Computed values

1. Nb2VMo (P4/mmm): WC density of states N(E) averaged over approximately EF ± 0.2 eV 1.167 states/eV per atom, mean carrier speed at the Fermi energy 4.675 10⁵ m/s
2. Ru3Cu2Co2 (C2/m, No. 12): MS1 density of states N(E) averaged over approximately EF ± 0.2 eV 0.934 states/eV per atom, DOS spin polarization near EF -13.43 %, highest spin moment of any atom 1.728 μB
3. rocksalt InTe, -1% [110] uniaxial strain: PBEsol density of states N(E) averaged over approximately EF ± 0.2 eV 0.460 states/eV per atom, mean carrier speed at the Fermi energy 10.12 10⁵ m/s, strain energy per atom 0.450 meV/atom, uniaxial stress (+ tensile, − compressive) -0.480 GPa
4. Sr2FeMoS6 (Fm-3m): PBEsol density of states N(E) averaged over approximately EF ± 0.2 eV 0.730 states/eV per atom, DOS spin polarization near EF 1.20 %
5. Co2PtGa3 (P4/mmm), on the lattice of Ru2PtGa3: LDA density of states N(E) averaged over approximately EF ± 0.2 eV 0.572 states/eV per atom, DOS spin polarization near EF 18.26 %, highest spin moment of any atom 0.578 μB
6. RuIrCo (P3m1, No. 156), under 4 GPa pressure: optB88-vdW density of states N(E) averaged over approximately EF ± 0.2 eV 1.087 states/eV per atom, DOS spin polarization near EF 2.71 %, highest spin moment of any atom 1.373 μB
7. CoAl2 (Fm-3m, No. 225): r2SCAN density of states N(E) averaged over approximately EF ± 0.2 eV 0.604 states/eV per atom, mean carrier speed at the Fermi energy 5.881 10⁵ m/s, modulus of rigidity (Hill average) 55.31 GPa, E_Hill 144.9 GPa, C11 207.8 GPa, C12 86.32 GPa
8. LaScOTe2 (P4/nmm, No. 129): r2SCAN density of states N(E) averaged over approximately EF ± 0.2 eV 0.237 states/eV per atom
9. Ti4O5 (I4/m, No. 87): MN12-L density of states N(E) averaged over approximately EF ± 0.2 eV 0.410 states/eV per atom
10. Zn3Al4Ga (R-3m, No. 166), [1-100], [11-20] shear strain component = +1.2%: PBEsol density of states N(E) averaged over approximately EF ± 0.2 eV 0.346 states/eV per atom, strain energy per atom 0.063 meV/atom, shear component of the stress tensor 0.158 GPa
11. LaYSbBi (R3m, No. 160): HSE06 density of states N(E) averaged over approximately EF ± 0.2 eV 0.097 states/eV per atom
12. Ir3Ni2 (R-3m, No. 166): r2SCAN density of states N(E) averaged over approximately EF ± 0.2 eV 1.125 states/eV per atom, DOS spin polarization near EF -23.10 %, highest spin moment of any atom 0.620 μB
13. Al3NiCu2 (P4mm): PBEsol+SOC density of states N(E) averaged over approximately EF ± 0.2 eV 0.188 states/eV per atom
14. Mn2CrGeS6 (R3, No. 146): HSE06 density of states N(E) averaged over approximately EF ± 0.2 eV 0.148 states/eV per atom, DOS spin polarization near EF 48.25 %, highest spin moment of any atom 3.828 μB
15. CsMnF6 (R-3m, No. 166), at the lattice parameters of CsReF6: AM05+SOC (remark: doubtful: the average over energy may be far from the value at the Fermi level itself, and can even change the other way) density of states N(E) averaged over approximately EF ± 0.2 eV 0.966 states/eV per atom
16. CoS (P42/mmc, No. 131): HSE06 density of states N(E) averaged over approximately EF ± 0.2 eV 0.579 states/eV per atom, mean carrier speed at the Fermi energy 3.867 10⁵ m/s
17. LaPtGe2Si (I4mm): HSE06 density of states N(E) averaged over approximately EF ± 0.2 eV 0.213 states/eV per atom
18. Rb3OsS4 (I4/mmm, No. 139): PBEsol+SOC density of states N(E) averaged over approximately EF ± 0.2 eV 0.762 states/eV per atom, highest spin moment of any atom 0.290 μB, largest absolute orbital contribution to an atom's magnetic moment 0.039 μB
19. In4GaN4Sb (R3m), on the lattice of In4AlN4Sb: r²SCAN+rVV10 density of states N(E) averaged over approximately EF ± 0.2 eV 0.124 states/eV per atom
20. Mo3Rh4Co (Cmm2, No. 35): HSE06 density of states N(E) averaged over approximately EF ± 0.2 eV 0.770 states/eV per atom
21. YZr2Au4Zn (R-3m): PBEsol density of states N(E) averaged over approximately EF ± 0.2 eV 0.700 states/eV per atom
22. LiNi2As2 (I4/mmm, No. 139): PBEsol density of states N(E) averaged over approximately EF ± 0.2 eV 0.558 states/eV per atom
23. Hf2OsIn (P4/mmm, No. 123): PBEsol (remark: doubtful) density of states N(E) averaged over approximately EF ± 0.2 eV 0.655 states/eV per atom, mean carrier speed at the Fermi energy 3.060 10⁵ m/s
24. Fe5Ir (Amm2, No. 38), [100], [001] shear strain component = +0.75%: optB86b-vdW density of states N(E) averaged over approximately EF ± 0.2 eV 1.262 states/eV per atom
25. Nb5Au3 (P4/mmm): PBEsol density of states N(E) averaged over approximately EF ± 0.2 eV 0.730 states/eV per atom, C11 281.5 GPa, C12 131.0 GPa, C13 166.0 GPa, C33 295.4 GPa, C44 86.97 GPa
26. Pd5Hf (Cmmm, No. 65): r2SCAN density of states N(E) averaged over approximately EF ± 0.2 eV 0.365 states/eV per atom
27. Ba2Ir4In3Ga (P-4m2, No. 115): PBEsol (remark: doubtful) density of states N(E) averaged over approximately EF ± 0.2 eV 0.475 states/eV per atom
28. TiMoCo (P3m1, No. 156), at the lattice parameters of WMoCo: PBEsol density of states N(E) averaged over approximately EF ± 0.2 eV 1.278 states/eV per atom, mean carrier speed at the Fermi energy 2.483 10⁵ m/s, DOS spin polarization near EF -12.21 %, highest spin moment of any atom 0.727 μB
29. V2AlC MAX phase: vdW-DF-cx density of states N(E) averaged over approximately EF ± 0.2 eV 0.556 states/eV per atom
30. CoAg (R-3m, No. 166): LDA density of states N(E) averaged over approximately EF ± 0.2 eV 1.199 states/eV per atom, mean carrier speed at the Fermi energy 3.097 10⁵ m/s, DOS spin polarization near EF -74.29 %, highest spin moment of any atom 1.644 μB, magnetocrystalline anisotropy energy (positive for an easy axis) -0.094 meV/atom, Ku -1.137 MJ/m³
31. HfPd2Se6 (C2/m, No. 12), +1% (010) biaxial strain: rVV10 density of states N(E) averaged over approximately EF ± 0.2 eV 0.188 states/eV per atom, strain energy per atom 0.920 meV/atom, average in-plane stress (σxx + σyy)/2 (tensile > 0) 0.644 GPa
32. Nb3B2 (P4/mbm), +3% uniaxial strain along [110], other dimensions held: r2SCAN density of states N(E) averaged over approximately EF ± 0.2 eV 0.260 states/eV per atom, strain energy per atom 15.48 meV/atom, uniaxial stress (+ tensile, − compressive) 12.79 GPa